Calculated properties

the reaction SiH3F* → SiH2F* + H* on Si-terminated tetragonal MoSi2(112); harmonic transition-state theory on RPBE//rev-vdW-DF2; log10 of the forward rate coefficient in s⁻¹ at 200 °C 8.0; log10 of the forward rate coefficient in s⁻¹ at 300 °C 8.6; log10 of the forward rate coefficient in s⁻¹ at 400 °C 9.0; log10 k_b (s⁻¹ per site, unit coverages) at 300 °C 0.2; log10 of the reactive uptake coefficient per gas-surface collision at T = 300 °C -7.2
reaction Rh(C2H4)2(Cp)* + H* → Rh(C2H4)2* + CpH* on Si-terminated MnP-type RhSi(011) (axes b < a < c); harmonic transition-state theory on r²SCAN+rVV10//rev-vdW-DF2 (remark: the same calculation in rev-vdW-DF2 missed its lab check on barriers; DFT didn't follow the whole path); base-10 logarithm of the per-site forward rate constant in s⁻¹ at 200 °C and unit coverages 3.3; base-10 logarithm of the per-site forward rate constant in s⁻¹ at 300 °C and unit coverages 5.1; base-10 logarithm of the per-site forward rate constant in s⁻¹ at 400 °C and unit coverages 6.5; log10 k_b (s⁻¹ per site, unit coverages) at 300 °C -13.2
Zn(C₂H₅)₂F* dissociation into Zn(C₂H₅)F* and C₂H₅* on Mo(110); harmonic transition-state theory on rev-vdW-DF2 (remark: this method missed its lab check on barriers; a bond is so stretched that an adsorbate may be little more than its pieces; only an estimate, as no saddle converged); log10 of the forward rate coefficient in s⁻¹ at 200 °C 10.6; log10 of the forward rate coefficient in s⁻¹ at 300 °C 10.8; log10 of the forward rate coefficient in s⁻¹ at 400 °C 11.0
the reaction CH3C(O)NCH2* + O* → CH3C(O)NCH* + OH* on Ir(111); harmonic transition-state theory on r²SCAN+rVV10//rev-vdW-DF2 (remark: the same calculation in rev-vdW-DF2 missed its lab check on barriers); base-10 logarithm of the per-site forward rate constant in s⁻¹ at 200 °C and unit coverages -1.6; base-10 logarithm of the per-site forward rate constant in s⁻¹ at 300 °C and unit coverages 1.0; base-10 logarithm of the per-site forward rate constant in s⁻¹ at 400 °C and unit coverages 2.8; log10 k_b (s⁻¹ per site, unit coverages) at 300 °C 4.0
elementary step *Ru(tmm)(CO)₃ → *Ru(CO)₃ + *tmm over Ru(101̄5), tmm: trimethylenemethane; harmonic transition-state theory on RPBE//rev-vdW-DF2 (remark: an earlier saddle may be higher; it probably has a faster way to split; no saddle was found on the path); log10 of the forward rate coefficient in s⁻¹ at 200 °C 12.9; log10 of the forward rate coefficient in s⁻¹ at 300 °C 13.1; log10 of the forward rate coefficient in s⁻¹ at 400 °C 13.1; log10 k_b (s⁻¹ per site, unit coverages) at 300 °C 3.2; log10 of the reactive uptake coefficient per gas-surface collision at T = 300 °C 0.0
loss of one H atom from adsorbed CHCHCHCHC to the Rh(111) surface, leaving CCHCHCHC* and H*; harmonic transition-state theory on rev-vdW-DF2 (remark: this method missed its lab check on barriers); log10 of the forward rate coefficient in s⁻¹ at 200 °C 10.6; log10 of the forward rate coefficient in s⁻¹ at 300 °C 11.1; log10 of the forward rate coefficient in s⁻¹ at 400 °C 11.6; log10 k_b (s⁻¹ per site, unit coverages) at 300 °C 7.6
the reaction Cu(iPr-amd)* + O* → Cu(CH3CH(CH3)NC(CH3)NC(CH3)CH3)* + OH* on Cu(111), iPr-amd: N,N'-diisopropylacetamidinate; harmonic transition-state theory on RPBE//rev-vdW-DF2; base-10 logarithm of the per-site forward rate constant in s⁻¹ at 200 °C and unit coverages 10.7; base-10 logarithm of the per-site forward rate constant in s⁻¹ at 300 °C and unit coverages 11.2; base-10 logarithm of the per-site forward rate constant in s⁻¹ at 400 °C and unit coverages 11.6; log10 k_b (s⁻¹ per site, unit coverages) at 300 °C -0.5
elementary step CHCHC* → C₂H₂* + C* on the Si-terminated (111) surface of C54-TiSi₂; harmonic transition-state theory on r²SCAN+rVV10//rev-vdW-DF2 (remark: the same calculation in rev-vdW-DF2 missed its lab check on barriers; the saddle has no imaginary mode on a rigid slab); log10 of the forward rate coefficient in s⁻¹ at 200 °C 0.3; log10 of the forward rate coefficient in s⁻¹ at 300 °C 2.6; log10 of the forward rate coefficient in s⁻¹ at 400 °C 4.2
the reaction CHCC* → CH* + C2* on Co(0001); harmonic transition-state theory on RPBE//rev-vdW-DF2; log10 of the forward rate coefficient in s⁻¹ at 200 °C 1.3; log10 of the forward rate coefficient in s⁻¹ at 300 °C 3.3; log10 of the forward rate coefficient in s⁻¹ at 400 °C 4.7; log10 k_b (s⁻¹ per site, unit coverages) at 300 °C 4.7
reaction cyclo[CCCHCHCH]* → CHCHCHCC* on Ni/Si-terminated NiSi(111) precovered with 13.0 Si per nm², 1.16 nm² cell; harmonic transition-state theory on rev-vdW-DF2 (remark: this method missed its lab check on clean surfaces' barriers; the surface itself rearranges); log10 of the forward rate coefficient in s⁻¹ at 200 °C -9.7; log10 of the forward rate coefficient in s⁻¹ at 300 °C -5.7; log10 of the forward rate coefficient in s⁻¹ at 400 °C -2.9; log10 of the reverse rate constant in s⁻¹ at 300 °C 3.2
the reaction OH* → H* + O* on Al-terminated RuAl(100) precovered with 20.5 O per nm², 1.07 nm² cell; harmonic transition-state theory on optB88-vdW//rev-vdW-DF2 (remark: the same calculation in rev-vdW-DF2 missed its lab check on clean surfaces' barriers; the surface itself rearranges; the layer rearranges into a higher form than its reference, and a lower one may exist; an adsorbed state may be short-lived; the layer has a lower arrangement that the search missed; the barrier may be too high, as the path starts above the reactants' lowest state; the saddle has no imaginary mode on a rigid slab; may include a further rebuilding of the surface); log10 of the forward rate coefficient in s⁻¹ at 200 °C -16.1; log10 of the forward rate coefficient in s⁻¹ at 300 °C -10.9; log10 of the forward rate coefficient in s⁻¹ at 400 °C -7.3
reaction Cu(hfac)(vtms)* → Cu(hfac)* + vtms* on Al-terminated θ-CuAl2(001) precovered with 5.5 CH3 per nm², 1.83 nm² cell, hfac: hexafluoroacetylacetonate, vtms: vinyltrimethylsilane, SiC5H12; harmonic transition-state theory on optB88-vdW//rev-vdW-DF2 (remark: the same calculation in rev-vdW-DF2 missed its lab check on clean surfaces' barriers; the surface itself rearranges; the layer rearranges into a higher form than its reference, and a lower one may exist; it may split as it lands; the saddle has no imaginary mode on a rigid slab; may be too fast, as any rise to the separated fragments isn't counted; further bonds break past the saddle); log10 of the forward rate coefficient in s⁻¹ at 200 °C 2.4; log10 of the forward rate coefficient in s⁻¹ at 300 °C 4.4; log10 of the forward rate coefficient in s⁻¹ at 400 °C 5.9